Simulation summary

When SnY₅Zn₂ (I4/mcm, #140) is calculated with r2SCAN, the reflectance (λ = 450 nm) is 41 %, the reflectance (λ = 550 nm) is 39 %, the reflectance (λ = 633 nm) is 52 % and the reflectance (λ = 650 nm) is 54 %.
We ran r2SCAN on Al₂Cu₃Lu (Cmmm, #65) and found that its reflectance (λ = 450 nm) is 46 %, its reflectance (λ = 550 nm) is 48 %, its reflectance (λ = 633 nm) is 52 % and its reflectance (λ = 650 nm) is 53 %.
When Mn₃Sc₂Si (P6₃/mmc, #194) is calculated with r2SCAN, the reflectance (λ = 450 nm) is 49 %, the reflectance (λ = 550 nm) is 50 %, the reflectance (λ = 633 nm) is 53 % and the reflectance (λ = 650 nm) is 54 %.
When Al₁₂RhSc₄ (Im3̄m, #229) is calculated with r2SCAN, the reflectance (λ = 450 nm) is 56 %, the reflectance (λ = 550 nm) is 59 %, the reflectance (λ = 633 nm) is 56 % and the reflectance (λ = 650 nm) is 56 %.